[r²SCAN+U shifted to the HSE06 gap] NaV6O11 (sodium vanadium oxide) [Cmc2_1]: calculated optical absorption onset relative to Eg = 0.03 eV, optical absorption edge at 10 μm⁻¹ (direct transitions only) = 1.53 eV, absorption coefficient at 589 nm from direct transitions = 26 per μm, η_max of an ideal 0.5 μm thick solar cell (direct transitions only) = 32.0 %
[r²SCAN+rVV10] Ra5SrSe6 (radium strontium selenide) [C2/m]: formation energy relative to the convex hull = 18 meV/atom, cohesive energy Ec = 4.47 eV atom⁻¹, calculated density = 6.18 g/cm³, formation energy per atom including spin-orbit coupling = -2.256 eV atom⁻¹
[r²SCAN] Ba3AgBi2O9 (barium silver bismuth oxide) [P-3m1]: σ_abs/V for a small spherical nanoparticle in water at λ = 400–700 nm = 25 μm²/μm³, σ_abs/V for a small spherical nanoparticle in water at λ = 700–1350 nm = 18 μm²/μm³
[r²SCAN+rVV10] Rb2SbBr5 [I4mm]: average Bader volume of Rb = 29.6 Å³, average Bader volume of Sb = 25.0 Å³, average Bader volume of Br = 39.3 Å³
[r²SCAN] RaV2O6 (radium vanadium oxide) [C222]: average volume per atom = 16.5 Å^3/atom
[r²SCAN] La6Ir3Te (lanthanum iridium telluride) [P2_1/m]: g(EF) = 0.64 per eV per atom
[r²SCAN+rVV10 shifted to the HSE06 gap] K2Cu2PaTe4 [C2/m]: calculated optical absorption onset relative to Eg = 0.72 eV, optical absorption edge at 10 μm⁻¹ (direct transitions only) = 2.43 eV, absorption coefficient at 589 nm from direct transitions = 3.2 per μm, η_max of an ideal 0.5 μm thick solar cell (direct transitions only) = 20.1 %
[r²SCAN] Ba-In-Sn compound BaInSn6 [Amm2]: ρλ along the worst axis = 26.9 ×10⁻¹⁶ Ω m²
[r²SCAN] Ti2RhSi2 [C2/m]: CIE L* = 78, CIELAB red-green coordinate a* = 0.00, b* = 2, CIE 1976 a,b chroma = 2
[r²SCAN] La-Pd-Ga compound La4PdGa12 [Im-3m]: average La Bader charge = 1.31 e, average Pd Bader charge = -0.75 e, average Ga Bader charge = -0.37 e
[r²SCAN] CaAg2Ge (calcium silver germanide) [Cmc2_1]: minimum silver–germanium bond distance d_min = 2.66 angstrom, minimum calcium–silver bond distance d_min = 3.04 angstrom
[r²SCAN] BaSrCuGeSi2 [Fmmm]: σ_abs/V for a small spherical nanoparticle in water at λ = 400–700 nm = 11 μm²/μm³, σ_abs/V for a small spherical nanoparticle in water at λ = 700–1350 nm = 5.3 μm²/μm³
[r²SCAN] Sr-Pt-Al compound SrPt2Al [R-3m] (remark: metallic, and in good metals electrons carry most of the heat): ratio of bulk modulus to shear modulus = 2.17, longitudinal wave speed cL = 4.20 km s⁻¹, vt = 2.24 km s⁻¹, Debye velocity = 2.50 km s⁻¹, T_Debye = 279 K, glass limit of κ_lat = 0.68 W/mK
[r²SCAN] Ba2Pt6InSi [C2/m]: unscreened Drude ħω_p = 3.01 eV, minimum unscreened ħω_p over polarizations = 2.32 eV, lowest plasmon excitation energy = 11.39 eV, opaque-surface solar absorptance α_sol = 47 %, daylight transmittance of a 10 nm film = 23 %, width of the photon-energy range with hyperbolic dispersion = 0.00 eV
[r²SCAN] calcium oxalate [C2/m]: elastic tensor component C11 = 116 GPa, elastic tensor component C12 = 25.0 GPa, elastic tensor component C13 = 38.2 GPa, elastic tensor component C22 = 98.0 GPa, elastic tensor component C23 = 15.3 GPa, elastic tensor component C33 = 91.6 GPa
[r²SCAN+rVV10] C12H16Cs2N12O16Zn [C2/m]: calculated energy gap = 4.99 eV
[r²SCAN] BaCdB2O5 [C2]: electron mass 17° off the [101] direction = 0.50 m_0, electron m* (∥ b) = 0.59 m_0, electron mass 11° off the [10−1] direction = 0.62 m_0
[r²SCAN] Sr-La-Ag-Al compound SrLa2Ag2Al7 [R-3m]: minimum silver–aluminum bond distance d_min = 2.72 angstrom, closest Al–Al contact distance = 2.79 angstrom, minimum strontium–silver bond distance d_min = 3.31 angstrom, minimum lanthanum–aluminum bond distance d_min = 3.32 angstrom
[r²SCAN] Zr6WGa2 [P-62m]: calculated band gap with SOC = 0.00 eV
[r²SCAN] Zr2CrSi2 [C2/m]: B0 = 138 GPa
[r²SCAN] Ni-Ir-Cu compound NiIrCu2 [C2/m]: Ni-3d N(EF) per eV per Ni atom = 1.05, Ir-5d N(EF) per eV per Ir atom = 1.27, Cu-3d N(EF) per eV per Cu atom = 0.23
[r²SCAN+rVV10] HgPuI2 (mercury plutonium iodide) [R3m]: μ_0M_s = 0.47 T, electron spin polarisation at εF = 100 %
[r²SCAN+rVV10] Ag4BiF7 [C2/m]: calculated spin-orbit-corrected direct band-gap energy = 1.73 eV
[r²SCAN+U] Rb4U3PuO12 (rubidium uranium plutonium oxide) [C2/m]: formation energy relative to the convex hull = 29 meV/atom, calculated density = 7.57 g/cm³